DFT results

crystal, method, "d_TS(Ta-C), breaking bond [Å]", "abs(ν_imag) at the TS, rigid slab [1/cm]", net adsorbate charge at the transition state from Bader analysis [e], zero-point energy correction to the forward activation energy [eV]
splitting of Ta(CO)2* into Ta(CO)* and CO* on the Al3Ta(110) surface with aluminum as the outermost layer, rev-vdW-DF2, 3.31, 82, -1.14, -0.03